CoAgCu (P3m1) by MACE-MPA-0 (machine-learned potential) (remark: not the ground state; without LO-TO splitting) => maximum zone-center phonon frequency (no LO-TO splitting) 207 cm-1
NiAgCuAl (F-43m) by WC => computed band gap 0.0 eV
Ga7As6Sb (I-4m2) by PBEsol => V/N 23 Å3/atom
Zn3STe2 (I-4m2) by LDA (remark: doubtful: it includes the strain energy of another functional's geometry) => E_form -0.5 eV atom⁻¹
RbZn4As3 (P4/mmm), +1.5% isotropic strain within the (001) plane by PET-OMat-S (machine-learned potential) => lowest optical-branch frequency at the BZ center (negative for an imaginary mode) 37.68 cm-1
SrCaPbTiO6 (I-4), -2.25% isotropic strain within the (001) plane by PBE (remark: doubtful: it includes the strain energy of another functional's geometry) => elastic strain energy 24.60 meV atom⁻¹
MgSn5O6 (Cm), at 3 GPa by HSE06@PBE => computed lowest direct bandgap 1.447 eV
Ir2CoAl3 (C2/m), uniaxial strain ∥ [010]: -2.4% by r2SCAN => average DOS within approximately ±0.4 eV of the Fermi level 0.221 states/eV per atom, near-E_F spin polarization 40.88 %, largest single-site spin moment (m_max) 0.693 μB